With GGA-PBEsol, we obtain for Ti3SiC in Pnma a bulk modulus of 171 GPa.
Calculations on SrSbAsO6 in P312 with MACE-MPA-0 (machine-learned potential) yield a bulk modulus of 102 GPa.
Calculations on SrAu4In in F-43m with r²SCAN (remark: doubtful: two programs disagree under PBEsol) yield an optical constant n at 193 nm of 1.240.
Calculations on BiAlS2 in P2/c with r²SCAN yield a formation energy per atom of -0.89 eV per atom.